Simulation summary

CuInGa4Se8 (P-42m, No. 111), arsenic on the selenium site (next to 1 Cu and 2 Ga), substitution level 1/16 by mBEEF (remark: doubtful) => net spin magnetic moment per cell 0.115 μB, max. atomic spin moment m_s 0.031 μB
TiVSn2S8 (P2/m, No. 10), two-dimensional structure, 1-layer slab by PBEsol+DMFT => largest long-lived d-shell local moment in the paramagnetic state 0.930 μB, maximum equal-time d-shell moment 1.858 μB, quasiparticle mass enhancement 1.793
Cr3Si-type Mo3Al, iron on the molybdenum site, 4.17% Fe-doped by DFT-PBEsol => density of states N(E) averaged over approximately E_F ± 0.4 eV 0.506 states/eV per atom
NaReF6 (Fm-3m, No. 225) by DFT-PBEsol => average volume per atom 18.3 Å^3/atom
Ca2AuGa(010) slab (Amm2, No. 38), 8.2-Å-thick slab by TM (remark: doubtful: it includes the strain energy of another functional's geometry) => E_surf 0.89 J m⁻²
ZrFe4SiGe (Cmmm) by MACE-MPA-0 (machine-learned potential) => enthalpy of formation -0.39 eV atom⁻¹
SrInP (Pnma, No. 62) by PET-MAD-S 1.6 (machine-learned potential) => compression modulus 49 GPa
Mo5S6Se4 (Cm, No. 8), two-dimensional structure, 1-layer slab by HISS => computed band gap E_g 2.07 eV
paolovite (Pd2Sn) by optB88-vdW => density of states N(E) averaged over approximately E_F ± 0.4 eV 0.358 states/eV per atom
CaAl4 (I4/mmm), (100) surface, 10.7 Å film by hybrid DFT (HSE06) => computed band gap E_g 0.00 eV
Y2TeS (P63/mmc, No. 194) by PET-MAD-S 1.6 (machine-learned potential) => compression modulus 71 GPa
orthorhombic barium silicide, iron on the silicon site (site 1 of 3), substitution level 1/32 by DFT-PBEsol => net spin magnetic moment per cell 4 μB, max. atomic spin moment m_s 2.590 μB